Computed values

crystal, space group, case, theory, density of states N(E) averaged over approximately E_F ± 0.4 eV [states/eV per atom]
GaGe2SbTe5, P3m1, -, optB88-vdW, 0.372
triclinic Si2GeC, "P1, #1", -, PBE+D3(BJ), 0.081
trigonal B4N3As, "P3m1, #156", "point defect C_N (site 2 of 3), 8.33% C-doped", GGA-PBEsol, 0.058
trigonal ordered Sn0.125Si0.875, "P3m1, #156", "point defect V_Si^{0} (site 1 of 7), 32 atoms per supercell", GGA-PBE, 0.159